crystal	theory	remark	exchange diffusion barrier with a surface atom [eV]
single Mo adatom on Mo(110) with a 3:1 Mo:Ir mixed surface layer	GGA-PBEsol	not checked against measurements; the added element's arrangement is assumed	1.661
a single Co adatom on Ta(110) with Pt in a quarter of its top layer	r2SCAN+rVV10	not checked against measurements; the added element's arrangement is assumed	0.991
single Cu adatom on the Al_0.75W_0.25 top layer of Al(111)	GGA-PBEsol	not checked against measurements; may be too low, as the atom has already sunk at this saddle; the adatom is metastable, as it's lower once it enters or rearranges the surface; the added element's arrangement is assumed	0.065